DFT results

DD-RSH-CAM predicts that the As_O defect in Si₂ON₂ (Cmc2₁) (remark: the host's gap may be too wide; this method missed its lab check) has a transition level above valence band (0/-1) of 4.23 eV and a transition level below conduction band (0/-1) of 3.87 eV. rev-vdW-DF2 with HSE06 band edges predicts that the Cuᵢ defect in rhombohedral TiBaO₃ (Δμi = 0 for all elements, relative to the elemental phases) (remark: a lower state may be missing; not checked against measurements) has a formation energy with Fermi level in mid gap of 3.08 eV and a most stable charge with Fermi level in mid gap of 2 e. r²SCAN predicts that an O atom (bonded to 2 In and 2 Zn; 3.77 Å from the defect) at interstitial H (charge -1; as a hydroxyl; nearest metals In at 2.5 Å, In at 2.6 Å, Zn at 2.6 Å, Zn at 2.7 Å and In at 2.9 Å) in amorphous In-Ga-Zn oxide (In:Ga:Zn = 5:1:6) (remark: such values missed their lab check; a learned potential made the glass; it may ionize in a larger cell; metals trap two of the electrons, and in HSE06 such forms are almost never as stable as charge +1; includes a lasting rearrangement of the glass) has a quadrupole coupling C_Q of ¹⁷O of 3.14 MHz and a field-gradient asymmetry η of 0.71. ωB97M(2) with measured sublimation enthalpies predicts that the reaction Ru(CH2CHCHCH2)(PhEt)(g) + 12 HCOOH(g) → Ru(s) + 24 CO(g) + 20 H2(g) (PhEt: ethylbenzene) (remark: the same calculation in ωB97M-V missed its lab check) has a reaction enthalpy at 298 K of 18.29 eV.